[DFT (LDA)] Te6Zr5 (P-3m1), chlorine-for-tellurium substitution (site 1 of 3), 1 in 18 (remark: doubtful: it includes the strain energy of another functional's geometry): substitution energy = -0.35 eV
[PET-OMat-S (machine-learned potential)] orthorhombic LaO4Ta, antimony-for-tantalum substitution, 1 in 4: substitution energy = 5.35 eV
[hybrid DFT (HSE06)] Cu2SSe3SiZn (Cm), gallium-for-zinc substitution, 1 in 4 (remark: doubtful: it includes the strain energy of another functional's geometry): substitution energy = 1.50 eV
[vdW-DF-cx] orthorhombic LaScO3 (Pnma), Cd substituting for Sc, 1 in 8 (remark: doubtful: it includes the strain energy of another functional's geometry): substitution energy = 8.48 eV
[DFT (r2SCAN)] AuLi5O4 (C2/m), phosphorus-for-oxygen substitution, 1 in 16: substitution energy = 5.30 eV
[MACE-MPA-0 (machine-learned potential)] AgCuGeHgS4 (I-4), arsenic-for-sulfur substitution, 1 in 16: substitution energy = 0.83 eV
[optB88-vdW] AgZr2 (I4/mmm), gold-for-silver substitution, 1 in 9 (remark: doubtful: it includes the strain energy of another functional's geometry): substitution energy = -0.97 eV
[MACE-MPA-0 (machine-learned potential)] γ-N3Nb4, tungsten-for-niobium substitution (5-fold site), 1 in 20: substitution energy = 1.49 eV
[DFT (r2SCAN)] Pd2Sc3 (R-3), hafnium-for-scandium substitution (10-fold site), 1 in 18: substitution energy = 0.57 eV
[AM05] MgZn2SeTe2 (P3m1), I substituting for Te (next to 3 Mg and 1 Zn), 1 in 18 (remark: doubtful: it includes the strain energy of another functional's geometry): substitution energy = 0.47 eV
[PET-OMAD-S (machine-learned potential)] Al4In2N3P3 (P1), zinc-for-indium substitution (site 1 of 2), 1 in 4: substitution energy = -1.25 eV
[PET-OMat-S (machine-learned potential)] NbO (Pm-3m), silver-for-niobium substitution, 1 in 12: substitution energy = 2.85 eV
[DFT (r2SCAN)] Au2Nb (P6/mmm), cadmium-for-gold substitution, 1 in 18: substitution energy = 0.59 eV
[SCAN+rVV10] AlIn5P3Sb3 (Cm), bismuth-for-antimony substitution (next to 4 In), 1 in 9 (remark: doubtful: it includes the strain energy of another functional's geometry): substitution energy = 0.36 eV
[r2SCAN+D3(BJ)-ATM] Cu2ZnSnSe4 (I-42m), Sc substituting for Cu, 1 in 10: substitution energy = -1.65 eV
[DFT (r2SCAN)] CsCl-type RhIn (Pm-3m), Mg substituting for In, 1 in 16: substitution energy = -0.71 eV
[MS-B86bl] Mn2AlB2 MAB phase (Cmmm), W substituting for Mn, 1 in 10 (remark: doubtful: it includes the strain energy of another functional's geometry): substitution energy = 0.86 eV
[hybrid DFT (HSE06)] AgCuGeTe4Zn (I-4), lead-for-silver substitution, 1 in 4: substitution energy = 1.17 eV
[hybrid DFT (HSE06)] NbTe4 (C2/c), tin-for-niobium substitution, 1 in 6 (remark: doubtful: it includes the strain energy of another functional's geometry): substitution energy = 2.95 eV
[MACE-MPA-0 (machine-learned potential)] MgIn2GeN4 (I-42m), Sb substituting for Mg, 1 in 4: substitution energy = 3.68 eV
[r2SCAN+D3(BJ)] LiBa2ReN4 (P21/m), W substituting for Re, 1 in 4: substitution energy = 0.90 eV
[GAM] Ba3In2Sn3 (P2_1/m), bismuth-for-tin substitution (9-fold site), 1 in 12 (remark: doubtful: it includes the strain energy of another functional's geometry): substitution energy = -0.31 eV
[hybrid DFT (HSE06)] Co4GaSe8 (I-4m2), tellurium-for-selenium substitution (4-fold site), 1 in 16: substitution energy = 0.56 eV
[DFT (PBEsol)] In2NbSe6Ta2 (C2), lead-for-tantalum substitution, 1 in 6: substitution energy = 3.57 eV
[LAK] C11b Cr2Al (I4/mmm), Re substituting for Cr, 1 in 18 (remark: doubtful: it includes the strain energy of another functional's geometry): substitution energy = -0.99 eV
[DFT (PBEsol)] Cu2MgSSiTe3 (Cm), bismuth-for-tellurium substitution (site 1 of 2), 1 in 12: substitution energy = 1.50 eV
[DFT (LDA)] Au2Cu2Sn (I4mm), Pd substituting for Au (10-fold site), 1 in 10 (remark: doubtful: it includes the strain energy of another functional's geometry): substitution energy = -0.33 eV
[hybrid DFT (HSE06)] kusachiite (Bi2CuO4), nickel-for-bismuth substitution, 1 in 8 (remark: not the ground state; doubtful): substitution energy = 1.58 eV
[rev-vdW-DF2] SSeTe2W2 (P3m1), phosphorus-for-sulfur substitution, 1 in 4: substitution energy = 1.32 eV
[r2SCAN+SOC] AuSnZr6 (Pm-3), antimony-for-tin substitution, 1 in 4: substitution energy = -0.32 eV
[rev-vdW-DF2] Zr5P2Se4 (C2/m), Hf substituting for Zr (site 1 of 3), 1 in 15 (remark: doubtful: it includes the strain energy of another functional's geometry): substitution energy = 0.47 eV
[hybrid DFT (HSE06)] B2 AlRu, tungsten-for-aluminum substitution, 1 in 16: substitution energy = -0.21 eV